First-principles data

PBEsol ΔSCF on r²SCAN geometries run on monoclinic ZrO2 [P21/c], As on O's site, charge -1, on the O site with 3 Zr at 2.05 to 2.16 Å, atom: Zr with 6 O at 2.07 to 2.35 Å and 1 As at 2.47 Å, 2.5 Å from the defect (remark: such values missed their lab check, which had only other elements) finished: change in zirconium 3d binding energy from its perfect-crystal value = -1.08 eV
r²SCAN ΔSCF on HSE06 geometries run on a-ZrO2-coated a-Al2O3, Zr atom (bonded to 6 O at 1.98 to 2.23 Å; 2.8 Å from the defect's centre; 1.1 Å into the amorphous ZrO2 from the interface) at interstitial H (charge +1; at the interface) in a stack (remark: atoms' shifts narrowly missed their lab check; one small model of the interface) finished: Zr 3d CLS vs. the same atom with the defect absent = 0.46 eV